According to HSE06@PBE, InGa2As3(0 1 0) [Cmc2_1] (3.5 Å slab) has a calculated band-gap energy of 2.3 eV.

According to LAK, a neutral hafnium vacancy defect (v_Hf) in TiHfCN [P4/mmm] ((001) biaxial strain ε = -1% (indexed on the ordered crystal's axes), 32 atoms per cell, elemental reference states) (remark: doubtful: it includes the strain energy of another functional's geometry) has a defect formation energy of 3.8 eV.

At the DFT-PBE level, CdHg5SeS5 [Pm] shows a volume of 27 Å³/atom.

According to DFT (LDA), Ge (germanium) [P6_3/mmc] (remark: doubtful) has a density of states within about 0.4 eV of the Fermi energy of 0.451 states/eV per atom.

At the MACE-MPA-0 (machine-learned potential) level, a neutral Ti vacancy in TiSnTe4 [P2/m] (24-atom cell, from the pure elements) (remark: doubtful: it includes the strain energy of another functional's geometry) shows a defect formation energy of 2.7 eV.

According to DFT-PBEsol, the (11-20) surface of TaSi2C3 [P3m1] (6.3 Å film) has a mean NN distance of 1.857 angstrom, a slab thickness d between the centres of the outermost atoms of 4.883 angstrom and a shortest interatomic contact of 1.783 angstrom.

At the PBEsol0 level, N-melilite (Y2Si3N4O3) shows a calculated widest band gap in the vicinity of the Fermi level of 4.687 eV and a calculated electronic gap between occupied and empty levels of 4.687 eV.

According to DFT-PBEsol, a substitutional antimony impurity at the silicon site (Sb_Si) (next to 5 Pd and 4 Pt) in Pt2Pd4Si3 [Amm2] (dopant: Sb, 16.7%) has a density of states within about 0.4 eV of the Fermi energy of 0.187 states/eV per atom.